First-principles data

compound, system, method, remark, share of the conduction band edge on Mo [%], spin splitting of the conduction band edge (minority minus majority) [eV]
P63mc ZnO containing 2.6×10²¹ cm⁻³ of Mo_Zn substitutional defects (6.25% of Zn sites), "neutral dopant superlattice, lattice fixed at the undoped r2SCAN value, Cs site, without SOC", LAK on r²SCAN geometries, "not checked against measurements; another form is close in energy, and other methods may prefer it", 13, 0.118